{"formula": "periclase (magnesium monoxide)", "case": "N_O–V_Mg center, charge 0, spin 1/2, about Cs symmetry, nucleus: Mg with 5 O at 1.96 to 2.14 Å and 1 N at 2.10 Å, 2.1 Å from the atom with the most spin", "xc": "PBEsol on HSE06 geometries", "remark": "this charge is never the stable one", "²⁵Mg nuclear quadrupole coupling constant [MHz]": -4.81, "atomic spin population (Voronoi partitioning) [electrons]": 0.035}